Computed values

- undercoordinated As with two Ga neighbours and one As neighbour near the Al2O3/GaAs(001) interface with an As-terminated GaAs, 1.2 Å into the GaAs from interface 1, the upper As-terminated (001) face of GaAs against Al2O3, total charge -1, reaction: As-H + H in a bond of the channel → bare As + H2: HSE06 (remark: one path at one site in one model; the bonds that change differ from those named; not checked against measurements) energy of the initial state relative to the neutral dangling bond alone, H2 in the gas and an electron at the conduction edge of GaAs -1.19 eV, energy of the final state relative to the neutral dangling bond alone, H2 in the gas and an electron at the conduction edge of GaAs -1.10 eV